DFT results

neutral complex [WF₅(H₂O)] in water, octahedral, doublet by ωB97M-V/SMD//B3LYP-D4 with no outer waters → lowest Wiberg index of any tungsten–fluorine bond 0.66, max Wiberg BO for W–F bonds 0.79, Wiberg bond order between W and coordinated water 0.44